Simulation summary

r²SCAN+SOC run on orthorhombic Nb5B6 (#65), r2SCAN structure, axes a < c < b finished: average Fermi velocity = 6.46 ×10⁵ m/s
rev-vdW-DF2 run on H abstraction from adsorbed cyclo[C(CH2CH3)CH2CH2CH2CH] giving adsorbed cyclo[C(CH2CH3)CH2CH2CHCH] and adsorbed H on Ni-terminated δ-Ni2Si(100) (b < a < c setting) finished: TS C···H distance (bond cleavage) = 1.63 Å, rigid-slab imaginary frequency at the first-order saddle point, given as a positive number = 854 cm^-1, net QTAIM charge on the adsorbate in the transition state = -0.21 e, ΔE_ZPE‡ for the forward reaction = -0.16 eV
PBEsol on r²SCAN geometries run on SiO2, recoiling O atom, α-quartz structure, bonded to 2 Si, 180-atom cell at 0 K, kicked about 3° off [11-20], 22° from pointing at a bonded neighbour, on a line that passes 0.3 Å from the O atom 4.9 Å ahead, one trajectory after a recoil of 39.1 eV (remark: not checked against measurements) finished: trajectory's peak potential energy above that of the defect-free crystal = 25.69 eV
RPBE on r²SCAN+rVV10 geometries run on h-BN monolayer, free-standing, with a 21.8° tilt grain boundary of 5- and 7-membered rings with like-atom B-B bonds, and one Cr atom (remark: the same calculation in r2SCAN+rVV10 missed its lab check) finished: binding energy at the most stable site, relative to the free atom (positive = bound) = 0.34 eV, saddle-point energy for permeation relative to the free atom = 2.12 eV, most favourable site energy, adatom on the perfect sheet taken as zero = -0.47 eV, energy change from an adatom on the pristine sheet to the transition state for crossing the sheet = 1.99 eV
PBEsol on r²SCAN geometries run on cubic AlSb (#216), antiphase boundary on (112), mean of two inequivalent boundaries (remark: not checked against measurements; the two boundaries charge each other, so it depends on their spacing) finished: planar fault energy = 530 mJ/m²
transition-state theory on optB88-vdW//r²SCAN+rVV10 (no better than guessing on published processes) run on bare TiN(100) versus amorphous Si3N4 with 4.3 NH2 and 4.3 NH per nm², initial uptake of RuO4 after the inhibitor pyrrole (100 Pa; a full layer wherever it stays), precursor at 10 Pa (remark: r2SCAN+rVV10 missed its lab check on sticking probabilities; first steps on ideal surfaces, not a film's selectivity; one patch of a glass that a learned potential made; the limits are for a further step that takes 1 s or no time; the slab has a lower form; this approach missed its lab check on selectivity; uptake on Si3N4 is rough; uptake on TiN(100) may be too high) finished: lower limit of log10 of the uptake rate on TiN(100) over that on Si3N4 at 350 °C = 6.7, upper limit of the common logarithm of the ratio of the uptake rate on the (100) surface of TiN to that on Si3N4 at 350 °C = 8.4
r2SCAN meta-GGA run on low-density a-InGaZnO4 (ρ = 4.75 g/cm³), Zn atom (bonded to 4 O; 3.82 Å from the defect) at an O vacancy (charge +2; the missing O was bonded to 2 In, 1 Ga and 1 Zn; nearest metals Ga at 2.1 Å, In at 2.2 Å, In at 2.7 Å, Zn at 2.9 Å and Ga at 3.1 Å) (remark: such values missed their lab check; a learned potential made the glass; includes a lasting rearrangement of the glass; the sign means little, as η is near 1) finished: ⁶⁷Zn NMR quadrupolar coupling parameter C_Q = 29.9 MHz, EFG asymmetry parameter η = 0.95
r²SCAN+rVV10 run on Si(111), with one F on each top Si atom, etch step (*Si)3Si• + Br2(g) → (*Si)3SiBr + Br(g) (the dangling bond taking Br from Br2), 1.15 nm² cell finished: product-state length of the new Si-Br bond = 2.22 Å
PBEsol on r²SCAN+rVV10 geometries run on tetragonal BaTiO3(001) thin film (space group P4mm) with platinum (001) top and bottom electrodes shorted together, 21 cation planes thick, ending in TiO2, fcc Pt strained to fit the film, abrupt single-domain model (remark: the same calculation in HSE06 missed its lab check; carriers spilled into the film in r2SCAN+rVV10, so barriers and fields reflect a pinned band edge, not the interface) finished: electron SBH at the interface on the tail side of the polarization vector = 0.26 eV, n-type Schottky barrier with polarisation pointing towards the interface = -0.26 eV, hole SBH at the interface on the tail side of the polarization vector = 1.56 eV, p-type Schottky barrier with polarisation pointing towards the interface = 2.08 eV
ωB97X-D3(BJ) run on reactant complex of the gas-phase reaction Si(CH3)3(N(CH3)2) + Si(O)(OSiH3)2 → Si(CH3)3(OSi(OSiH3)2(N(CH3)2)), singlet; second reactant: a molecular model of a silanone, which is an Si=O; surface modeled: silica finished: ΔS with respect to the free reactants at 298 K and 1 bar = -224.0 J/(mol K), net charge of the first reactant fragment from Hirshfeld population analysis = 0.44 e
B2GP-PLYP-D3(BJ)//ωB97X-D3(BJ) run on gaseous HfCl2Br, name: bromodichlorohafnium (remark: not checked against measurements) finished: vertical ionisation energy (VIE) = 7.91 eV, AIE = 7.67 eV, VEA = 1.32 eV, AEA = 1.34 eV, vertical detachment energy of the anion = 1.44 eV
r2SCAN meta-GGA run on amorphous 2:1:1 indium-gallium-zinc oxide, Zn atom (bonded to 4 O and 1 H; to 4 O without the defect; 1.95 Å from the defect) at interstitial H (charge -1; as H on metal; nearest metals In at 1.8 Å, Zn at 2.0 Å, In at 2.8 Å, In at 2.9 Å and Ga at 2.9 Å) (remark: such values missed their lab check; a learned potential made the glass; usually not the lowest form at this charge) finished: ⁶⁷Zn NMR quadrupolar coupling parameter C_Q = -32.8 MHz, EFG asymmetry parameter η = 0.27